Simulation summary

Calculations on neutral V$_{Ta}$ in HfTaC$_2$ (space group #166) (32-atom supercell) with DFT (PBEsol) yield a N(E) within ~0.4 eV of E$_F$ of 0.230 states/eV per atom.
With DFT (PBE), we obtain for H$_{O}$ in rutile iridium(IV) oxide (on 1 of 16 sublattice sites) a N(E) within ~0.4 eV of E$_F$ of 0.484 states/eV per atom.
Calculations on Cu$_{Ni}$ (site 2 of 2) in MgNi$_4$S$_8$ (space group #166) (on 1 of 8 sublattice sites) with DFT (r2SCAN) yield a N(E) within ~0.4 eV of E$_F$ of 0.470 states/eV per atom.
Calculations on SnGe5Si2 (space group P3m1) with SCAN yield a N(E) within ~0.4 eV of E$_F$ of 0.075 states/eV per atom.
Calculations on neutral V$_{Mo}$ in TaMoN$_2$ (space group #187) (36-atom supercell) with DFT (PBE) yield a N(E) within ~0.4 eV of E$_F$ of 0.206 states/eV per atom.
With DFT (r2SCAN), we obtain for Hf$_2$CN (space group #164) a N(E) within ~0.4 eV of E$_F$ of 0.270 states/eV per atom.
Calculations on neutral Ti$_{Sb}$ in Ti$_4$InC$_2$Sb (space group #187) (32-atom supercell) with DFT (PBE) yield a N(E) within ~0.4 eV of E$_F$ of 0.595 states/eV per atom.
Calculations on neutral Sn$_{Se}$ (next to 3 Pt) in SnPtSe$_4$ (space group #164) (24-atom supercell) with PBE+D3(BJ) (remark: doubtful: it relaxed to a cell whose proportions differ from the given one's by over 8%) yield a N(E) within ~0.4 eV of E$_F$ of 0.332 states/eV per atom.
Calculations on Ta$_{Nb}$ in HfNbN$_2$ (space group #187) (25% Ta substitution) with r2SCAN+rVV10 yield a N(E) within ~0.4 eV of E$_F$ of 0.352 states/eV per atom.
Calculations on Nb$_3$Al$_5$ (space group #47) with DFT (PBEsol) yield a N(E) within ~0.4 eV of E$_F$ of 0.524 states/eV per atom.
Calculations on PbSiGe$_6$ (space group #38) with DFT (PBE) yield a N(E) within ~0.4 eV of E$_F$ of 0.114 states/eV per atom and a mixing enthalpy with respect to Cmcm SiGe$_3$ and Cmcm PbGe$_3$ of 52.75 meV per atom.
With DFT (PBE), we obtain for K2WBr2Cl4 (space group I4/mmm) (remark: doubtful) a N(E) within ~0.4 eV of E$_F$ of 0.773 states/eV per atom.
With DFT (PBEsol), we obtain for TiNbO4 (space group Pnc2) a N(E) within ~0.4 eV of E$_F$ of 0.514 states/eV per atom, an electron spin polarization in an energy window around E$_F$ of 48.25 % and a largest local spin magnetic moment μ$_{spin}$ of 0.337 μB.
With DFT (r2SCAN), we obtain for P substituting for N (site 3 of 4) in Hf8N5 (space group P-4m2) (1 in 10) a N(E) within ~0.4 eV of E$_F$ of 0.434 states/eV per atom.
Calculations on Hf$_2$Zr$_2$N$_3$ (space group #160) with DFT (PBE) (remark: doubtful) yield a N(E) within ~0.4 eV of E$_F$ of 0.445 states/eV per atom.
With DFT (r2SCAN), we obtain for Si$_{Sb}$ in geversite (platinum diantimonide) (on 1 of 32 sublattice sites) a N(E) within ~0.4 eV of E$_F$ of 0.151 states/eV per atom.